Calculated properties

Within PET-OMat-S (machine-learned potential), HfNbC₂ (space group P4/mmm) (ε_biax = +4.5% in the (001) plane, all other strains zero) is found to have a lowest optical-branch frequency at the BZ center (negative for an imaginary mode) of 155.7 cm^-1.